intermetallic TiMo$_{3}$, (010) thin film, approx. thickness: 9 Å, orientation: {110} (parent cubic basis), substitution: Ta for outermost Ti by rev-vdW-DF2 -> E$_{vac}$ − E$_{F}$ 4.9 eV
monoclinic intermetallic Co$_{4}$PtNi$_{8}$(100) slab (space group C2/m), film thickness 3.9 Å by HSE06 -> E$_{vac}$ − E$_{F}$ 3.9 eV
cubic intermetallic HfFePtAl(110) slab (space group F$\bar{4}$3m), film thickness 8.7 Å by r2SCAN -> E$_{vac}$ − E$_{F}$ 4.5 eV
tetragonal intermetallic Ti$_{2}$CoPd(110) slab (space group P4/mmm), film thickness 5.9 Å by PBEsol -> E$_{vac}$ − E$_{F}$ 4.1 eV
tetragonal Al$_{2}$BP$_{2}$As(100) slab (space group I$\bar{4}$m2), film thickness 9.1 Å by LDA -> E$_{vac}$ − E$_{F}$ 5.1 eV
tetragonal intermetallic La$_{4}$Y$_{4}$Sc(001) slab (space group I4/mmm), film thickness 10.1 Å by r²SCAN+SOC -> E$_{vac}$ − E$_{F}$ 2.7 eV
tetragonal Ti$_{5}$Te$_{4}$ (titanium telluride) (space group I4/m), (110) facet, film thickness 7.1 Å by HSE06 -> E$_{vac}$ − E$_{F}$ 3.9 eV
monoclinic Hf$_{2}$ZrV$_{2}$Se$_{10}$ (hafnium zirconium vanadium selenide) (space group C2/m), two-dimensional (2D) nanosheet, 1-layer slab by rVV10 -> E$_{vac}$ − E$_{F}$ 5.6 eV
tetragonal intermetallic Rh$_{2}$In$_{2}$Sn(100) slab (space group P4/mbm), film thickness 10.6 Å by r2SCAN -> E$_{vac}$ − E$_{F}$ 4.5 eV
tetragonal intermetallic Ru$_{2}$Pt$_{2}$NiAl$_{5}$(110) slab (space group P4/mmm), film thickness 6.4 Å by PBEsol -> E$_{vac}$ − E$_{F}$ 4.8 eV
tetragonal intermetallic AuCu(101) slab (space group I4$_{1}$/amd), film thickness 10.3 Å by rev-vdW-DF2 -> E$_{vac}$ − E$_{F}$ 5.0 eV
monoclinic intermetallic Ta$_{10}$W(001) slab (space group C2/m), film thickness 12.3 Å by HSE03 -> E$_{vac}$ − E$_{F}$ 3.9 eV
Ti2PtCuAl2 (space group P-6m2), (11-20) surface, 8.7 Å film by r2SCAN -> E$_{vac}$ − E$_{F}$ 4.7 eV
tetragonal intermetallic YZn$_{2}$Ga$_{2}$(100) slab (space group I4/mmm), film thickness 8.1 Å by vdW-DF3-opt2 -> E$_{vac}$ − E$_{F}$ 4.3 eV
hexagonal Sc$_{3}$ZnAl$_{3}$Ge$_{2}$ (scandium zinc aluminum germanide) (space group P$\bar{6}$2m), (10$\bar{1}$0) facet, film thickness 5.9 Å by HISS (remark: doubtful) -> E$_{vac}$ − E$_{F}$ 3.2 eV
cubic intermetallic SnAu(110) slab (space group Pm$\bar{3}$m), film thickness 7.4 Å by PBEsol+D3(BJ) -> E$_{vac}$ − E$_{F}$ 4.5 eV
trigonal Ag$_{2}$RhBr$_{6}$ (silver rhodium bromide) (space group P$\bar{3}$1m), two-dimensional (2D) nanosheet, 1-layer slab by HSE06+D3(BJ) -> E$_{vac}$ − E$_{F}$ 7.0 eV
rhombohedral intermetallic La$_{2}$PtPd(11$\bar{2}$0) slab (space group R$\bar{3}$m), film thickness 4.2 Å by HSE06 -> E$_{vac}$ − E$_{F}$ 3.2 eV
MnAsSe (space group P21/c), (001) surface, 8.0 Å film by HSE06 (remark: doubtful) -> E$_{vac}$ − E$_{F}$ 4.6 eV
ScHfRuCo (space group P4mm), (110) surface, 4.5 Å film by HSE06 (remark: doubtful) -> E$_{vac}$ − E$_{F}$ 3.9 eV
intermetallic TiMo$_{2}$, (110) thin film, thickness ~11 Å, Ta replacing the outermost Ti atoms by SOGGA -> E$_{vac}$ − E$_{F}$ 4.6 eV
Hf2Ta2CN3 (space group P-3m1), (11-20) surface, 4.6 Å film by AM05 -> E$_{vac}$ − E$_{F}$ 3.4 eV
monoclinic TiWO$_{3}$ (titanium tungsten oxide) (space group C2/m), (100) facet, film thickness 20.8 Å by PBEsol -> E$_{vac}$ − E$_{F}$ 4.3 eV
trigonal Au$_{3}$Bi$_{5}$Sb (gold bismuth antimonide) (space group P31m), (10$\bar{1}$0) facet, film thickness 17.6 Å by vdW-DF-cx -> E$_{vac}$ − E$_{F}$ 4.1 eV